Calculated properties

compound, space group, case, theory, remark, result, experimental value
Nb2AsP, Imm2, -, PBE, doubtful, mean density of states in a window of roughly ±0.2 eV centred on E_F 0.172 states/eV per atom, -
Pd4Sn2Si3, No. 38, -, PBE, -, mean density of states in a window of roughly ±0.2 eV centred on E_F 0.442 states/eV per atom, -
ScTe, No. 194, +1% uniaxial strain along [0001], r2SCAN, "doubtful: the average over energy may be far from the value at the Fermi level itself, and can even change the other way", mean density of states in a window of roughly ±0.2 eV centred on E_F 0.625 states/eV per atom, -
TaNb3As2P2, Pmm2, +2.4% uniaxial strain along [001], r2SCAN, -, mean density of states in a window of roughly ±0.2 eV centred on E_F 0.158 states/eV per atom; E(ε) − E(0) 5.356 meV per atom; uniaxial stress σ (positive in tension) 4.474 GPa, -
Fe2Co4InAl, No. 166, -, WC, doubtful, mean density of states in a window of roughly ±0.2 eV centred on E_F 0.314 states/eV per atom; spin polarization near the Fermi level 38.93 %, -
rock-salt ZrN, No. 225, at 10 GPa, PBE, -, mean density of states in a window of roughly ±0.2 eV centred on E_F 0.328 states/eV per atom; ⟨v_F⟩ 10.28 10⁵ m/s; G_Hill 167.4 GPa; polycrystalline Young's modulus (Hill) 421.8 GPa; C11 631.2 GPa; C12 123.5 GPa, "ZrN (fcc, Fm-3m) at ambient pressure: Young's modulus 510 GPa; ZrN (rock salt, Fm-3m) at ambient pressure: shear modulus 153 GPa (average shear modulus), C11 471 GPa, C12 88 GPa"
WMn, No. 221, -, r2SCAN, not the ground state, mean density of states in a window of roughly ±0.2 eV centred on E_F 0.964 states/eV per atom; ⟨v_F⟩ 4.326 10⁵ m/s; spin polarization near the Fermi level 60.29 %; largest on-site spin moment 1.962 Bohr magnetons, -
post-perovskite CaIrO3, -, at 8 GPa, r2SCAN, doubtful, mean density of states in a window of roughly ±0.2 eV centred on E_F 0.284 states/eV per atom; largest on-site spin moment 0.620 Bohr magnetons, -